Computed values

When BaC<sub>2</sub> (barium dicarbide) (space group C2/c, no. 15) is calculated with hybrid DFT (HSE06), the shortest interatomic distance d<sub>min</sub> is 1.251 Å.